Computed values

With DFT-r2SCAN, we obtain for Cu2WMoO8 (P1, #1) a formation energy of -1.72 eV atom⁻¹.

With DFT-r2SCAN, we obtain for VRe5N3 (P6_3mc, #186) a V/N of 11.1 Å³ per atom.

Calculations on Ag2Au8Al (111) (C2/m, #12) with RPBE (remark: perhaps lowered by a distortion) yield a γ_surf of 0.54 J m-2.

Calculations on luzonite-type InGa3N4 with DFT-r2SCAN yield a V/N of 12.3 Å³ per atom.

Calculations on KAuC (Cmcm) with DFT-r2SCAN yield a theoretical density of 5.57 g cm⁻³, a formation energy with respect to competing phases of 42 meV per atom, a cohesive energy of 4.16 eV atom⁻¹ and a density of states at the Fermi energy of 0.18 per eV per atom.

With DFT (LDA), we obtain for NiAg2Zn5 (Amm2, #38) a magnetic moment of 0.00 μB per atom.

Calculations on CuTiO3 (P-1, #2) with r²SCAN+U yield a largest atom-resolved magnetic moment of 0.66 μB, a saturation magnetization of 0.00 T and a lowest energy among non-FM spin configurations, referenced to FM of -10 meV per magnetic atom.

With r²SCAN+rVV10, we obtain for Sc4Hf9S24 (C2/m, #12) a formation energy of -1.89 eV atom⁻¹.

Calculations on Li5W3O11(OH) (P-1, #2) with DFT-r2SCAN yield a magnetic moment of 0.00 μB per atom.

Calculations on FeCo4Ga5 (P4/mmm, #123) with DFT-r2SCAN yield a formation energy of -0.15 eV atom⁻¹.

With DFT-r2SCAN, we obtain for Li3Nb6O11 (P-3m1, #164) (remark: the magnetic order is undecided) a magnetic moment of 0.15 μB per atom.

Calculations on ThHfPd6 (0001) (P6_3/mmc, #194) (sites: 2) with the study of adsorption in the RPA (on RPBE's orbitals and structures) yield a RPA energy of atop CO relative to its most stable non-atop site of 0.08 eV.

Calculations on Hf2Ti6N8Te (Cmmm) with DFT-r2SCAN yield a magnetic moment of 0.00 μB per atom.

Calculations on LiNbSeS (Pnma, #62) with r²SCAN+rVV10 yield a magnetic moment of 0.00 μB per atom.

Calculations on the (110) surface of Ga32As7P24Cl (P-43m) with DFT-r2SCAN yield a γ_surf of 0.73 J m-2.

With DFT-r2SCAN, we obtain for Pt2Zn (105) (I4/mmm, #139) a γ_surf of 1.72 J m-2.

Calculations on AcMg3Sb3 (R-3, #148) with r²SCAN+rVV10 yield a formation energy of -0.79 eV atom⁻¹.

Calculations on Y2ZrC2 (P-3m1) with r²SCAN+rVV10 yield a formation energy of -0.64 eV atom⁻¹.

Calculations on NaIrS2 (P-3m1) with DFT-r2SCAN yield a modulus of elasticity in shear of 44 GPa and a tensile modulus of 113 GPa.

With DFT-r2SCAN, we obtain for CaBiOBr2F (P4/nmm) a V/N of 21.4 Å³ per atom.

With DFT-r2SCAN, we obtain for PbO (P4/nmm, #129) a magnetic moment of 0.00 μB per atom.

Calculations on Ru4Ge3 (I-43d, #220) with DFT-r2SCAN yield a theoretical density of 10.16 g cm⁻³, a formation energy with respect to competing phases of 328 meV per atom, a cohesive energy of 5.17 eV atom⁻¹ and a density of states at the Fermi energy of 1.15 per eV per atom.

Calculations on Na3(CO3)F (R-3c) with r²SCAN+rVV10 yield a formation energy of -2.19 eV atom⁻¹.

With r²SCAN+rVV10, we obtain for Pd12GaTe20Cl3 (0001) (P-3m1, #164) a workfunction of 6.14 eV.